Relaxed structures from a DFT study of the etch step (*O)3Si(OH) + HF(g) + H2O(g) → (*O)2SiF(OH) + *OH + H2O(g) (HF breaking the Si-O back bond, with H2O as the proton's relay) on amorphous SiO2 with 1.4 free OH per nm²

They can include metastable forms, forms that only their symmetry keeps from distorting, and reference structures, such as a clean host or a free molecule. Many lattices were held, and may come from another functional. Learned potentials proposed many of the starting structures, and made any amorphous part.

A slab (1 F, 11 H, 59 O and 29 Si atoms), relaxed in r2SCAN+rVV10 with the first 34 atoms held:
100
Lattice="12.0481 0 0 -0.1842 12.0409 0 0 0 27.5" pbc="T T F"
H 6.495 8.504 6
H 1.397 2.37 6.221
H 5.891 4.253 6.189
H 11.44 11.547 6.235
O 0.269 11.591 6.618
O 0.771 2.226 6.933
O 8.161 3.645 7.092
H 10.633 4.226 7.212
Si 6.606 3.958 7.436
Si 6.571 8.685 7.449
Si 0.771 0.764 7.654
O 7.192 10.182 7.743
H 2.94 4.14 7.884
Si 9.444 3.98 8.027
O 5.941 2.668 8.148
O 7.549 7.546 8.092
O 5.076 8.57 8.086
O 2.237 0.405 8.21
O 6.488 5.182 8.481
O 9.145 0.083 8.704
O 11.695 0.874 8.784
O 9.067 5.368 8.81
O 3.884 10.753 8.875
O 9.703 2.679 8.951
Si 7.654 6.183 8.968
Si 7.948 10.878 9
Si 3.326 0.06 9.347
Si 10.2 1.178 9.301
Si 4.285 9.267 9.312
O 8.806 9.659 9.647
O 2.968 8.441 9.835
O 6.863 11.426 10.101
O 5.329 9.28 10.562
O 2.308 11.819 10.685
Si 3.022 4.266 9.355
O 3.067 5.866 9.461
O 4.479 1.139 9.635
Si 5.376 2.47 9.659
O 4.395 3.695 10.021
O 1.792 3.604 10.211
O 7.322 6.454 10.519
Si 2.878 7.009 10.558
O 6.589 2.4 10.756
O 10.334 1.059 10.895
O 1.422 6.753 11.231
Si 9.192 9.481 11.22
O 4.152 7.023 11.573
O 10.645 10.074 11.557
O 9.034 3.157 11.675
Si 1.334 3.292 11.748
O 9.046 7.963 11.709
Si 7.053 11.483 11.7
O 11.755 3.147 11.792
Si 5.006 8.377 11.914
Si 10.402 2.289 11.957
Si 7.606 2.47 12.012
Si 7.704 7.077 11.959
O 8.075 10.311 12.045
Si 2.016 0.26 12.169
O 8.072 0.818 12.298
O 2.031 1.904 12.252
O 6.444 7.96 12.503
O 0.301 11.86 12.474
O 5.715 11.573 12.578
O 1.712 4.595 12.68
Si 1.19 6.155 12.724
O 4.052 9.244 12.871
Si 11.3 10.701 12.91
O 8.036 5.957 13.035
O 11.724 6.154 13.316
O 2.8 11.59 13.265
O 10.281 1.609 13.416
O 6.988 2.968 13.382
O 1.924 7.294 13.641
O 0.128 9.495 13.562
O 10.068 11.265 13.846
Si 9.039 0.374 13.948
Si 3.501 10.291 13.969
Si 5.975 11.697 14.24
F 9.354 4.348 14.421
Si 1.167 8.552 14.389
O 7.568 11.351 14.354
H 10.764 2.288 14.616
Si 8.536 5.736 14.564
O 5.922 1.131 14.821
O 4.798 10.75 14.841
Si 7.039 2.334 14.943
Si 11.31 6.519 14.864
O 9.739 6.811 14.894
O 2.378 9.52 14.882
O 8.521 1.529 15.035
O 0.179 7.755 15.431
O 10.846 2.632 15.615
H 11.091 3.606 15.636
O 7.434 5.676 15.667
H 9.886 2.541 15.847
O 11.664 5.186 15.788
H 7.095 4.639 15.902
O 6.844 3.371 16.069
H 0.246 5.329 16.502

A slab (1 F, 11 H, 59 O and 29 Si atoms), relaxed in r2SCAN+rVV10 with the first 34 atoms held:
100
Lattice="12.0481 0 0 -0.1842 12.0409 0 0 0 27.5" pbc="T T F"
H 6.495 8.504 6
H 1.397 2.37 6.221
H 5.891 4.253 6.189
H 11.44 11.547 6.235
O 0.269 11.591 6.618
O 0.771 2.226 6.933
O 8.161 3.645 7.092
H 10.633 4.226 7.212
Si 6.606 3.958 7.436
Si 6.571 8.685 7.449
Si 0.771 0.764 7.654
O 7.192 10.182 7.743
H 2.94 4.14 7.884
Si 9.444 3.98 8.027
O 5.941 2.668 8.148
O 7.549 7.546 8.092
O 5.076 8.57 8.086
O 2.237 0.405 8.21
O 6.488 5.182 8.481
O 9.145 0.083 8.704
O 11.695 0.874 8.784
O 9.067 5.368 8.81
O 3.884 10.753 8.875
O 9.703 2.679 8.951
Si 7.654 6.183 8.968
Si 7.948 10.878 9
Si 3.326 0.06 9.347
Si 10.2 1.178 9.301
Si 4.285 9.267 9.312
O 8.806 9.659 9.647
O 2.968 8.441 9.835
O 6.863 11.426 10.101
O 5.329 9.28 10.562
O 2.308 11.819 10.685
Si 2.925 4.266 9.359
O 2.932 5.865 9.498
O 4.485 1.153 9.657
Si 5.342 2.527 9.665
O 4.311 3.717 9.993
O 1.711 3.575 10.226
O 7.352 6.46 10.524
Si 2.857 7.024 10.593
O 6.512 2.677 10.804
O 10.339 1.034 10.881
Si 9.237 9.536 11.224
O 1.444 6.813 11.37
O 4.177 7.02 11.555
O 10.692 10.092 11.63
O 9.075 3.169 11.72
O 9.071 8.014 11.713
Si 7.085 11.539 11.679
Si 1.32 3.249 11.788
O 11.759 3.035 11.928
Si 7.751 7.104 11.944
Si 5.035 8.369 11.908
Si 10.374 2.199 12.007
Si 7.603 2.526 11.998
O 8.168 10.417 12.044
O 7.906 0.927 12.081
Si 2.078 0.248 12.194
O 2.094 1.889 12.267
O 6.479 7.957 12.5
O 5.792 11.472 12.639
O 0.378 11.834 12.558
O 1.741 4.562 12.691
Si 1.263 6.126 12.836
O 4.11 9.217 12.908
O 8.128 5.982 13.021
Si 11.426 10.63 12.985
O 2.905 11.589 13.268
O 10.179 1.375 13.367
O 7.169 2.959 13.5
O 11.831 6.118 13.507
O 0.314 9.398 13.482
O 2.054 7.211 13.781
Si 3.603 10.297 13.992
O 10.302 11.107 14.113
Si 9.311 0.246 14.215
Si 6.113 11.645 14.257
Si 1.305 8.527 14.435
O 7.733 11.337 14.356
Si 8.649 5.804 14.535
F 9.369 4.379 14.552
O 6.114 1.083 14.881
O 9.807 6.882 14.918
O 2.488 9.531 14.923
O 4.909 10.74 14.88
Si 7.3 2.203 14.963
Si 11.389 6.578 15.023
O 8.722 1.407 15.268
O 0.266 7.845 15.505
O 7.478 5.894 15.619
H 7.026 5.054 15.822
O 11.58 5.38 16.12
O 7.075 3.26 16.156
H 9.755 2.66 16.695
H 7.896 3.385 16.711
H 0.31 5.435 16.681
H 10.058 4.128 16.968
O 9.507 3.392 17.278

A slab (1 F, 11 H, 59 O and 29 Si atoms), relaxed in r2SCAN+rVV10 with the first 34 atoms held:
100
Lattice="12.0481 0 0 -0.1842 12.0409 0 0 0 27.5" pbc="T T F"
H 6.495 8.504 6
H 1.397 2.37 6.221
H 5.891 4.253 6.189
H 11.44 11.547 6.235
O 0.269 11.591 6.618
O 0.771 2.226 6.933
O 8.161 3.645 7.092
H 10.633 4.226 7.212
Si 6.606 3.958 7.436
Si 6.571 8.685 7.449
Si 0.771 0.764 7.654
O 7.192 10.182 7.743
H 2.94 4.14 7.884
Si 9.444 3.98 8.027
O 5.941 2.668 8.148
O 7.549 7.546 8.092
O 5.076 8.57 8.086
O 2.237 0.405 8.21
O 6.488 5.182 8.481
O 9.145 0.083 8.704
O 11.695 0.874 8.784
O 9.067 5.368 8.81
O 3.884 10.753 8.875
O 9.703 2.679 8.951
Si 7.654 6.183 8.968
Si 7.948 10.878 9
Si 3.326 0.06 9.347
Si 10.2 1.178 9.301
Si 4.285 9.267 9.312
O 8.806 9.659 9.647
O 2.968 8.441 9.835
O 6.863 11.426 10.101
O 5.329 9.28 10.562
O 2.308 11.819 10.685
Si 3.065 4.284 9.361
O 3.137 5.878 9.523
O 4.478 1.135 9.643
Si 5.38 2.457 9.634
O 4.431 3.692 10.032
O 1.836 3.619 10.2
O 7.369 6.406 10.544
O 6.701 2.372 10.572
Si 2.869 7.031 10.596
O 10.386 1.052 10.875
O 1.398 6.765 11.231
Si 9.113 9.484 11.255
O 9.15 3.195 11.607
O 10.559 10.101 11.611
O 11.813 3.173 11.731
Si 1.38 3.317 11.736
O 4.083 7.116 11.675
Si 7.047 11.565 11.707
Si 7.719 2.481 11.796
O 9.004 7.964 11.779
Si 10.493 2.287 11.925
Si 7.703 7.003 12.014
Si 5.025 8.423 11.96
O 7.975 10.312 12.08
Si 1.997 0.285 12.152
O 8.153 0.874 12.177
O 2.06 1.923 12.239
O 0.272 11.895 12.423
O 6.439 7.897 12.511
O 5.742 11.868 12.613
O 1.744 4.62 12.669
Si 1.149 6.153 12.721
Si 11.274 10.761 12.912
O 4.242 9.38 12.99
O 6.971 3.069 13.06
O 8.005 5.871 13.12
O 10.377 1.588 13.344
O 11.671 6.096 13.281
O 2.753 11.619 13.261
O 1.849 7.311 13.649
O 0.112 9.584 13.595
Si 9.15 0.565 13.936
O 10.059 11.3 13.911
Si 3.535 10.409 14.021
Si 6.178 0.037 14.278
Si 1.112 8.573 14.39
O 7.585 11.654 14.384
Si 7.316 2.71 14.621
Si 8.14 5.715 14.754
O 6.097 1.584 14.874
O 8.652 1.838 14.896
Si 11.323 6.289 14.885
O 2.384 9.534 14.851
O 4.766 11.145 14.858
O 9.726 6.075 15.083
O 7.636 4.196 15.211
O -0.028 7.757 15.318
H 9.925 10.166 15.405
O 7.177 6.732 15.507
O 0.079 5.217 15.792
H 11.723 4.359 15.942
H 10.721 8.975 16.009
H 7.486 7.463 16.085
O 10.046 9.643 16.218
H 8.792 9.086 16.721
F 7.947 8.69 17.041

A slab (1 F, 11 H, 59 O and 29 Si atoms), relaxed in r2SCAN+rVV10 with the first 34 atoms held:
100
Lattice="12.0481 0 0 -0.1842 12.0409 0 0 0 27.5" pbc="T T F"
H 6.495 8.504 6
H 1.397 2.37 6.221
H 5.891 4.253 6.189
H 11.44 11.547 6.235
O 0.269 11.591 6.618
O 0.771 2.226 6.933
O 8.161 3.645 7.092
H 10.633 4.226 7.212
Si 6.606 3.958 7.436
Si 6.571 8.685 7.449
Si 0.771 0.764 7.654
O 7.192 10.182 7.743
H 2.94 4.14 7.884
Si 9.444 3.98 8.027
O 5.941 2.668 8.148
O 7.549 7.546 8.092
O 5.076 8.57 8.086
O 2.237 0.405 8.21
O 6.488 5.182 8.481
O 9.145 0.083 8.704
O 11.695 0.874 8.784
O 9.067 5.368 8.81
O 3.884 10.753 8.875
O 9.703 2.679 8.951
Si 7.654 6.183 8.968
Si 7.948 10.878 9
Si 3.326 0.06 9.347
Si 10.2 1.178 9.301
Si 4.285 9.267 9.312
O 8.806 9.659 9.647
O 2.968 8.441 9.835
O 6.863 11.426 10.101
O 5.329 9.28 10.562
O 2.308 11.819 10.685
Si 2.978 4.293 9.354
O 3.066 5.886 9.519
Si 5.34 2.506 9.634
O 4.485 1.142 9.653
O 4.333 3.697 10.009
O 1.743 3.64 10.206
O 6.595 2.649 10.641
O 7.399 6.401 10.556
Si 2.869 7.04 10.602
O 10.475 1.084 10.871
O 1.412 6.802 11.279
Si 9.111 9.523 11.279
O 9.171 3.252 11.543
Si 7.738 2.512 11.749
O 4.1 7.118 11.665
O 10.527 10.165 11.729
Si 7.077 11.622 11.68
O 8.128 0.936 11.836
Si 1.375 3.321 11.766
O 9.02 7.991 11.786
Si 10.459 2.305 11.923
O 11.814 3.166 11.893
Si 7.735 7.012 12.021
Si 5.051 8.421 11.955
O 7.958 10.338 12.088
Si 2.034 0.292 12.164
O 2.097 1.932 12.231
O 6.456 7.883 12.514
O 0.318 11.908 12.501
O 5.8 11.928 12.644
O 1.804 4.625 12.678
Si 1.226 6.163 12.76
O 4.303 9.388 13.003
Si 11.34 10.756 13.011
O 7.211 2.943 13.186
O 8.039 5.904 13.163
O 10.205 1.605 13.342
O 2.829 11.641 13.259
O 11.765 6.1 13.353
O 0.221 9.543 13.561
O 1.959 7.297 13.697
Si 3.616 10.435 14.023
Si 9.343 0.522 14.236
O 10.27 11.334 14.15
Si 6.265 0.075 14.279
O 7.706 11.729 14.311
Si 1.211 8.579 14.414
Si 7.527 2.639 14.749
Si 8.255 5.696 14.775
Si 11.41 6.347 14.939
O 2.474 9.559 14.871
O 4.86 11.168 14.863
O 6.258 1.567 15.001
O 9.825 6.09 15.084
O 8.83 1.749 15.273
O 7.847 4.154 15.261
O 0.112 7.769 15.376
O 7.289 6.722 15.554
O 0.025 5.183 15.888
H 0.861 5.391 16.312
H 7.382 6.633 16.514
H 9.774 3.009 16.624
H 10.873 4.085 16.796
O 10.136 3.646 17.258
H 9.135 4.747 17.603
F 8.535 5.497 17.787

A slab (1 F, 11 H, 59 O and 29 Si atoms), relaxed in r2SCAN+rVV10 with the first 34 atoms held:
100
Lattice="12.0481 0 0 -0.1842 12.0409 0 0 0 27.5" pbc="T T F"
H 6.495 8.504 6
H 1.397 2.37 6.221
H 5.891 4.253 6.189
H 11.44 11.547 6.235
O 0.269 11.591 6.618
O 0.771 2.226 6.933
O 8.161 3.645 7.092
H 10.633 4.226 7.212
Si 6.606 3.958 7.436
Si 6.571 8.685 7.449
Si 0.771 0.764 7.654
O 7.192 10.182 7.743
H 2.94 4.14 7.884
Si 9.444 3.98 8.027
O 5.941 2.668 8.148
O 7.549 7.546 8.092
O 5.076 8.57 8.086
O 2.237 0.405 8.21
O 6.488 5.182 8.481
O 9.145 0.083 8.704
O 11.695 0.874 8.784
O 9.067 5.368 8.81
O 3.884 10.753 8.875
O 9.703 2.679 8.951
Si 7.654 6.183 8.968
Si 7.948 10.878 9
Si 3.326 0.06 9.347
Si 10.2 1.178 9.301
Si 4.285 9.267 9.312
O 8.806 9.659 9.647
O 2.968 8.441 9.835
O 6.863 11.426 10.101
O 5.329 9.28 10.562
O 2.308 11.819 10.685
Si 2.978 4.295 9.354
O 3.068 5.887 9.519
Si 5.338 2.506 9.632
O 4.485 1.141 9.652
O 4.334 3.698 10.008
O 1.744 3.638 10.202
O 6.596 2.642 10.641
O 7.397 6.401 10.556
Si 2.864 7.04 10.605
O 10.469 1.083 10.872
O 1.41 6.796 11.28
Si 9.113 9.522 11.278
O 9.171 3.252 11.539
Si 7.74 2.513 11.746
O 4.1 7.119 11.664
O 10.531 10.163 11.721
Si 7.075 11.621 11.679
Si 1.381 3.326 11.766
O 9.017 7.992 11.787
O 8.127 0.935 11.85
Si 10.462 2.309 11.919
O 11.818 3.165 11.889
Si 7.731 7.015 12.02
Si 5.047 8.422 11.955
O 7.963 10.342 12.089
Si 2.034 0.297 12.162
O 2.101 1.936 12.229
O 6.454 7.887 12.515
O 0.313 11.92 12.494
O 5.798 11.929 12.641
O 1.813 4.627 12.673
Si 1.228 6.164 12.77
O 4.303 9.395 13.002
Si 11.348 10.754 13
O 7.214 2.952 13.184
O 8.032 5.904 13.162
O 10.2 1.619 13.343
O 2.825 11.644 13.26
O 11.771 6.097 13.364
O 0.236 9.557 13.555
O 1.965 7.311 13.685
Si 3.606 10.434 14.024
O 10.267 11.335 14.133
Si 9.338 0.515 14.211
Si 6.257 0.076 14.275
O 7.7 11.732 14.312
Si 1.208 8.574 14.417
Si 7.524 2.643 14.743
Si 8.268 5.701 14.77
O 2.472 9.563 14.875
O 4.855 11.173 14.863
O 6.259 1.57 14.997
Si 11.429 6.329 14.964
O 9.819 6.111 15.089
O 8.83 1.741 15.274
O 7.875 4.148 15.267
O 0.099 7.781 15.361
O 7.275 6.702 15.553
O 0.101 5.23 15.902
H 11.582 4.516 16.235
H 9.798 2.814 16.368
H 7.349 6.641 16.513
O 10.251 3.422 16.992
H 9.248 4.635 17.512
H 10.569 2.876 17.719
F 8.705 5.357 17.816

A slab (1 F, 11 H, 59 O and 29 Si atoms), relaxed in r2SCAN+rVV10 with the first 34 atoms held:
100
Lattice="12.0481 0 0 -0.1842 12.0409 0 0 0 27.5" pbc="T T F"
H 6.495 8.504 6
H 1.397 2.37 6.221
H 5.891 4.253 6.189
H 11.44 11.547 6.235
O 0.269 11.591 6.618
O 0.771 2.226 6.933
O 8.161 3.645 7.092
H 10.633 4.226 7.212
Si 6.606 3.958 7.436
Si 6.571 8.685 7.449
Si 0.771 0.764 7.654
O 7.192 10.182 7.743
H 2.94 4.14 7.884
Si 9.444 3.98 8.027
O 5.941 2.668 8.148
O 7.549 7.546 8.092
O 5.076 8.57 8.086
O 2.237 0.405 8.21
O 6.488 5.182 8.481
O 9.145 0.083 8.704
O 11.695 0.874 8.784
O 9.067 5.368 8.81
O 3.884 10.753 8.875
O 9.703 2.679 8.951
Si 7.654 6.183 8.968
Si 7.948 10.878 9
Si 3.326 0.06 9.347
Si 10.2 1.178 9.301
Si 4.285 9.267 9.312
O 8.806 9.659 9.647
O 2.968 8.441 9.835
O 6.863 11.426 10.101
O 5.329 9.28 10.562
O 2.308 11.819 10.685
Si 2.979 4.291 9.356
O 3.058 5.885 9.526
Si 5.344 2.506 9.636
O 4.484 1.143 9.654
O 4.337 3.7 10.008
O 1.747 3.638 10.211
O 6.596 2.646 10.648
O 7.397 6.401 10.554
Si 2.864 7.042 10.606
O 10.472 1.077 10.868
O 1.409 6.805 11.293
Si 9.111 9.522 11.277
O 9.174 3.243 11.551
O 4.094 7.121 11.671
O 10.53 10.161 11.724
Si 7.075 11.62 11.683
Si 7.738 2.512 11.762
Si 1.374 3.315 11.769
O 9.022 7.99 11.783
O 8.123 0.934 11.85
Si 10.461 2.293 11.927
O 11.815 3.159 11.89
Si 7.737 7.012 12.017
Si 5.052 8.42 11.955
O 7.958 10.335 12.085
Si 2.034 0.289 12.165
O 2.098 1.929 12.237
O 6.456 7.877 12.513
O 0.319 11.903 12.5
O 5.798 11.921 12.648
O 1.8 4.62 12.687
Si 1.224 6.157 12.77
O 4.307 9.385 13.008
Si 11.34 10.751 13.008
O 7.217 2.954 13.198
O 8.054 5.898 13.151
O 10.225 1.574 13.334
O 2.828 11.637 13.261
O 11.766 6.088 13.378
O 0.23 9.536 13.547
O 1.959 7.284 13.714
Si 3.62 10.437 14.025
Si 9.343 0.508 14.233
O 10.271 11.312 14.152
Si 6.273 0.073 14.284
O 7.706 11.704 14.313
Si 1.215 8.58 14.413
Si 7.553 2.637 14.761
Si 8.242 5.695 14.766
O 2.477 9.557 14.873
O 4.859 11.171 14.869
O 6.27 1.565 15.004
Si 11.392 6.363 14.952
O 9.806 6.114 15.114
O 8.836 1.73 15.251
O 7.86 4.159 15.275
O 0.108 7.781 15.377
O 7.267 6.721 15.529
O -0.034 5.216 15.956
H 0.872 5.347 16.248
H 7.366 6.675 16.495
H 10.729 4.587 17.126
O 10.008 4.34 17.737
H 8.892 5.363 17.918
F 8.169 6.005 18.028
H 10.429 4.049 18.551

A slab (1 F, 9 H, 58 O and 29 Si atoms), relaxed in r2SCAN+rVV10 with the first 34 atoms held:
97
Lattice="12.0481 0 0 -0.1842 12.0409 0 0 0 27.5" pbc="T T F"
H 6.495 8.504 6
H 1.397 2.37 6.221
H 5.891 4.253 6.189
H 11.44 11.547 6.235
O 0.269 11.591 6.618
O 0.771 2.226 6.933
O 8.161 3.645 7.092
H 10.633 4.226 7.212
Si 6.606 3.958 7.436
Si 6.571 8.685 7.449
Si 0.771 0.764 7.654
O 7.192 10.182 7.743
H 2.94 4.14 7.884
Si 9.444 3.98 8.027
O 5.941 2.668 8.148
O 7.549 7.546 8.092
O 5.076 8.57 8.086
O 2.237 0.405 8.21
O 6.488 5.182 8.481
O 9.145 0.083 8.704
O 11.695 0.874 8.784
O 9.067 5.368 8.81
O 3.884 10.753 8.875
O 9.703 2.679 8.951
Si 7.654 6.183 8.968
Si 7.948 10.878 9
Si 3.326 0.06 9.347
Si 10.2 1.178 9.301
Si 4.285 9.267 9.312
O 8.806 9.659 9.647
O 2.968 8.441 9.835
O 6.863 11.426 10.101
O 5.329 9.28 10.562
O 2.308 11.819 10.685
Si 2.92 4.266 9.358
O 2.936 5.866 9.489
O 4.484 1.151 9.656
Si 5.336 2.528 9.66
O 4.305 3.715 9.994
O 1.705 3.579 10.226
O 7.367 6.451 10.531
Si 2.86 7.022 10.586
O 6.511 2.681 10.79
O 10.326 1.033 10.883
Si 9.24 9.539 11.225
O 1.443 6.814 11.351
O 4.181 7.014 11.547
O 10.693 10.101 11.631
O 9.066 3.169 11.723
O 9.073 8.019 11.718
Si 7.083 11.536 11.677
Si 1.313 3.251 11.788
O 11.752 3.028 11.924
Si 5.037 8.363 11.905
Si 10.366 2.197 12.011
Si 7.592 2.533 11.988
Si 7.761 7.098 11.954
O 8.177 10.427 12.044
O 7.879 0.932 12.096
Si 2.074 0.251 12.193
O 2.095 1.894 12.265
O 6.479 7.947 12.499
O 5.788 11.435 12.63
O 0.371 11.849 12.56
O 1.722 4.57 12.687
Si 1.245 6.136 12.818
O 4.103 9.205 12.903
O 8.148 5.99 13.046
Si 11.418 10.645 12.99
O 2.901 11.583 13.264
O 10.161 1.379 13.372
O 7.131 2.984 13.479
O 11.802 6.16 13.458
O 0.311 9.418 13.483
O 2.039 7.215 13.769
Si 3.595 10.286 13.986
O 10.29 11.119 14.118
Si 9.293 0.255 14.223
Si 6.104 11.62 14.244
Si 1.293 8.53 14.429
O 7.724 11.326 14.366
F 9.288 4.352 14.641
Si 8.645 5.807 14.573
O 6.079 1.071 14.83
Si 7.258 2.194 14.915
O 2.484 9.526 14.921
O 4.903 10.72 14.877
Si 11.415 6.559 15.01
O 9.825 6.849 14.965
O 8.668 1.424 15.252
O 0.257 7.854 15.498
O 7.451 5.96 15.634
H 6.941 5.151 15.792
O 11.72 5.33 16.023
O 6.931 3.261 16.096
H 0.389 5.452 16.648
H 7.51 3.209 16.863
